First-principles data

Calculations on CdSnSiO5 [C2/c] (-2.4% uniaxial strain along [001]) with HSE06 yield a computed Eg of 4.3 eV. Calculations on Ga6N2P3As [P3m1] (ε_biax = +1% in the (0001) plane) with HSE06 yield a computed Eg of 0.0 eV. With r2SCAN-L, we obtain for RbAu2PS4 [I222] (using the RbAu2PSe4 cell parameters) a computed Eg of 1.7 eV. Calculations on LaTeO3F [P-1] with r2SCAN yield a computed Eg of 4.2 eV. With r2SCAN, we obtain for Mg2SSe [I-42d] a computed Eg of 3.6 eV. Calculations on Ag2SiS3 [P21/c] with HSE06 yield a computed Eg of 2.6 eV. Calculations on scandium gallium nitride (Sc2GaN3) [I4/mmm] (at 3 gigapascals) with HSE06 yield a computed Eg of 1.5 eV. With HSE03, we obtain for Cu2CaGeTe4 [I-42m] (ε_biax = -2.4% in the (100) plane) a computed Eg of 1.2 eV.